Zr3W2N6 (R-3m)
functional: r²SCAN
G-modulus: 42 GPa
Young's modulus: 113 GPa

rhombohedral La5Cu3GaSi4BrF (R3m)
functional: r2SCAN+rVV10
bulk modulus B0: 75 GPa

monoclinic Nd5NSe4 (P21/m)
functional: r²SCAN
remark: 4f levels left out
calculated band gap Eg: 0.00 eV

wurtzite-derived beryllium silicon nitride
functional: HSE
calculated smallest direct band-gap energy Eg,dir: 6.68 eV

rhombohedral Ta2CTe2 (R-3m)
functional: rev-vdW-DF2
net magnetic moment μ: 0.00 μB/atom

pyrochlore neodymium iridate
functional: r²SCAN
average volume per atom: 12.8 Å^3/atom

triclinic TlLa8Ga3N12 (P-1)
functional: r2SCAN+rVV10
E_form: -1.18 eV atom⁻¹

orthorhombic CsBa3(CN2)(N3)F4 (Cmme)
functional: G0W0@r2SCAN
calculated difference between the direct and fundamental G0W0 band gaps without excitonic effects: 0.00 eV

Rb2TlAs2Cl9 (P-3m1), S on Cl's site
functional: the study of a defect (r2SCAN+rVV10, along one configuration coordinate)
total Huang-Rhys (HR) factor of the defect centre: 20.8

orthorhombic BaMg5Ge3 (Pnma)
functional: r²SCAN
crystallographic density Dx: 3.85 g cm⁻³
energy above the convex hull of competing phases: 20 meV per atom
crystal binding energy relative to isolated atoms: 2.91 eV atom⁻¹
DOS at EF: 0.11 per eV per atom

K3TlNbO3F3 (R3c)
functional: r2SCAN+rVV10
bulk modulus B0: 35 GPa

monoclinic OsIrSiP7 (Pc)
functional: DD-r2SCANH with spin-orbit coupling
difference between the lowest direct and fundamental band gaps (E_dir − Eg) in DD-r2SCANH: 0.07 eV

KCuO (Cmcm)
functional: the study of doping limits (r2SCAN, against HSE06's band edges)
p-type pinning level E_pin − E_VBM: -0.71 eV
n-type pinning energy below the CBM: 0.32 eV

Mg5Pd6Si (Cmmm), (110) surface
functional: r²SCAN
specific surface energy: 1.35 J/m²

tetragonal Na2Pd9Hg (P4/mmm)
functional: r²SCAN
G-modulus: 33 GPa
Young's modulus: 90 GPa

Ni3Pd4 (C2/m)
functional: r²SCAN
average volume per atom: 13.3 Å^3/atom